Simulation summary

[CCSD(T)//ωB97X-D3(BJ)] the gas-phase ion-pair formation e⁻ + MgHEt → MgH⁺ + C2H5⁻ + e⁻ (remark: not checked against measurements): thermochemical threshold Eth(0 K) = 9.58 eV
[r²SCAN-D4//ωB97X-D3(BJ)] gas-phase dissociative electron attachment e⁻ + nBuNH2 → NH2CH2CH2 + C2H5⁻, parent molecule: butylamine (remark: not checked against measurements): thermochemical threshold Eth(0 K) = 3.76 eV
[CCSD(T)//ωB97X-D3(BJ)] gas-phase dissociative ionization e⁻ + YMe2 → YMe⁺ + CH3 + 2 e⁻ (remark: not checked against measurements): thermochemical threshold Eth(0 K) = 8.46 eV
[ωB97M-V//ωB97X-D3(BJ)] gas-phase electron-impact dissociative ionization RuF3(NH2) + e⁻ → F⁺ + RuF2(NH2) + 2e⁻ (remark: not checked against measurements; a ground state's spin is unsure): thermochemical threshold Eth(0 K) = 20.76 eV
[ωB97M-V//ωB97X-D3(BJ)] the gas-phase dissociative electron attachment e⁻ + CNMe → NMe + C⁻, parent molecule: methyl isocyanide (remark: not checked against measurements): thermochemical threshold Eth(0 K) = 7.47 eV
[B2GP-PLYP-D3(BJ)//ωB97X-D3(BJ)] gas-phase dissociative electron attachment e⁻ + MoCl2(OEt) → MoCl2⁻ + OEt (remark: not checked against measurements; a structure keeps a stray imaginary mode): thermochemical threshold Eth(0 K) = 1.65 eV
[PBE0-D3(BJ)//ωB97X-D3(BJ)] gas-phase dissociative ionization e⁻ + RhCp(C2H4) → RhCp + C2H4⁺ + 2 e⁻ (remark: not checked against measurements): thermochemical threshold Eth(0 K) = 12.06 eV
[PBE0-D3(BJ)//ωB97X-D3(BJ)] the gas-phase dissociative ionization e⁻ + PdF4 → PdF3 + F⁺ + 2 e⁻ (remark: not checked against measurements): thermochemical threshold Eth(0 K) = 19.06 eV
[r²SCAN-D4//ωB97X-D3(BJ)] gas-phase dissociative ionization e⁻ + GaMe(nBu) → Ga(nBu) + CH3⁺ + 2 e⁻ (remark: not checked against measurements): thermochemical threshold Eth(0 K) = 11.65 eV
[B2GP-PLYP-D3(BJ)//ωB97X-D3(BJ)] gas-phase ion-pair formation e⁻ + SiHMe2Cl → SiMe2Cl⁺ + H⁻ + e⁻ (remark: not checked against measurements): thermochemical threshold Eth(0 K) = 10.04 eV
[CCSD(T)//ωB97X-D3(BJ)] dissociative electron capture by gaseous HOF to give OH⁻ and atomic fluorine (remark: not checked against measurements): thermochemical threshold Eth(0 K) = 0.21 eV
[ωB97M-V//ωB97X-D3(BJ)] polar dissociation of an isolated RhF2 molecule to RhF⁺ and F⁻ by electron impact (remark: not checked against measurements): thermochemical threshold Eth(0 K) = 10.14 eV
[ωB97M-V//ωB97X-D3(BJ)] the gas-phase ion-pair formation e⁻ + GaMe(Me-amd) → GaMe⁺ + Me-amd⁻ + e⁻, Me-amd: N,N'-dimethylacetamidinato (remark: not checked against measurements): thermochemical threshold Eth(0 K) = 8.32 eV
[r²SCAN-D4//ωB97X-D3(BJ)] electron-impact fragmentation of GaH3(CO) gas into the anion GaH3⁻ and the cation CO⁺ (remark: not checked against measurements): thermochemical threshold Eth(0 K) = 13.79 eV
[PBE0-D3(BJ)//ωB97X-D3(BJ)] dissociative attachment process e + OsF4 → F⁻ + OsF3 in the gas phase (remark: not checked against measurements; a ground state's spin is unsure): thermochemical threshold Eth(0 K) = 1.08 eV
[CCSD(T)//ωB97X-D3(BJ)] gas-phase dissociative ionization e⁻ + GaMe2(OiPr) → GaMe2⁺ + OiPr + 2 e⁻ (remark: not checked against measurements): thermochemical threshold Eth(0 K) = 10.27 eV